AgMg2AlSe4 (space group I-42m) was studied in r2SCAN+rVV10 and r2SCAN, where its Froehlich coupling parameter of the electron polaron equals 0.508, its electron-polaron binding energy E_b equals 20 meV, its polaronic electron mass equals 0.21 m_0, its hole Fröhlich coupling constant equals 1.60, its hole-polaron binding energy E_b equals 64 meV and its m* (hole polaron) equals 2.5 m_0. VO2(B) (space group C2/m) was studied in r2SCAN+U, where its ΔH_f equals -2.5 eV per atom. Measurements on V2O4 (P21/c) find a formation enthalpy of -342 kcal/mol (298 K). BaCaAg2P2 (space group P-3m1, #164) (at 300 K) was studied in DFT (r2SCAN), where its phonon frequency at 50% of cumulative κ_lat (grain size 100 nm) equals 67 cm^-1 and its phonon frequency at 90% of cumulative κ_lat (grain size 100 nm) equals 141 cm^-1. Bi2O2(SO3) (space group P1, #1) was studied in r2SCAN+SOC, where its electrical conductivity per relaxation time σ/τ of the undoped material in its most conductive direction at 900 K equals 5.9e-05 ×10¹⁸ per Ω m s, its second-largest principal value of intrinsic σ/τ at 900 K equals 3.4e-05 ×10¹⁸ per Ω m s and its lowest principal conductivity over scattering time at 900 K without doping equals 1.9e-05 ×10¹⁸ per Ω m s. Within DFT (r2SCAN), RhSnSbO6 (space group P42nm) is found to have a root-mean-square displacement of Rh along one axis at 298 K of 0.047 Å, a root-mean-square displacement of Sn along one axis at 298 K of 0.053 Å, a root-mean-square displacement of Sb along one axis at 298 K of 0.050 Å and a root-mean-square displacement of O along one axis at 298 K of 0.074 Å. Within DFT (r2SCAN), Sr3Co(CN)3 (space group P63/m, #176) is found to have a maximum polar-mode LO frequency ω_LO of 1764 cm^-1. Within r2SCAN+U, BiMgCo3O8 (space group R-3m, #166) (at 300 K) is found to have a median mean free path of heat-carrying phonons of 63 nm, a median v_g (heat carriers) of 3.4 km/s and a τ_median of heat-conducting phonons of 22 ps. Ba4FeTaO8 (space group Cmmm) (at 600 K) was studied in r2SCAN+U, where its κ_lat equals 2.3 W m-1 K-1, its isotope-pure lattice thermal conductivity (LTC) equals 2.3 W m-1 K-1, its lattice thermal conductivity at a grain size of 100 nm equals 1.9 W m-1 K-1, its phonon thermal diffusivity equals 0.94 mm²/s, its heat capacity at constant volume (C_v) equals 2.50 MJ/(m³ K) and its anharmonic phonon line width in % of frequency (heat-capacity-weighted average) equals 6.0.